At the r²SCANh+SOC level, PbZrSe3 in #221 shows an energy at which optical absorption first reaches 10 per micrometre of 1.354 eV, a R(589 nm) of 50.97 %, a refractive index at 589 nm of 3.638, a k at 589 nm of 2.858, a refractive index at 193 nm of 1.128 and a k at 193 nm of 1.517.
At the r²SCAN level, Sc6CrIr5 in Immm shows a heat of formation of -1.0 eV atom⁻¹.
At the optB88-vdW level, AuPbSb in F-43m (remark: without LO-TO splitting) shows a highest optical phonon frequency at Γ of 91 1/cm.
At the GGA-PBEsol level, IrNi8 in #139 shows a cell volume per atom of 11 Å³ per atom.
At the SevenNet-l3i5 (machine-learned potential) level, SmScSi in I4/mmm (+2.4% biaxial strain in the (100) plane, other dimensions held) shows an energy relative to the unstrained structure of 13.15 meV atom⁻¹ and a mean in-plane normal stress in the tension-positive convention of 3.457 GPa.
According to GGA-PBEsol, HfRh4Ag2Si in P4/mmm (remark: without LO-TO splitting) has a highest optical phonon frequency at Γ of 267 1/cm.
At the r²SCAN level, WCu2Zn in #123 (remark: doubtful) shows a mean Fermi velocity ⟨vF⟩ of 6.834 10⁵ m/s.
At the r²SCAN level, CoNi2Hg in #123 (keeping the CoNi2Zn lattice) shows a net spin moment of 0.7 μB per atom.
At the r²SCAN level, Ta6CuAu in #123 shows a density of states within about 0.4 eV of the Fermi energy of 0.839 states/eV per atom.
According to r²SCAN+D3(BJ), ordered Hf0.75Ti0.25Se2 in #166 (pressurized to 6 GPa) has an a of 7.210 Å, a lattice parameter c of 17.64 Å, a density of 7.622 g/cm^3, an average nearest-neighbor distance of 2.576 Å, a minimum first-shell distance around Hf of 2.614 Å and a longest Hf–X distance (X = first-shell neighbor) of 2.617 Å.
At the evGW@r²SCAN level, CaCoS2O8 in C2/m (+1% uniaxial strain along [100], other dimensions held) shows a theoretical band gap of 8.0 eV.
At the HSE level, K4InBrCl4 in #8 shows a theoretical minimum direct band gap of 4.053 eV.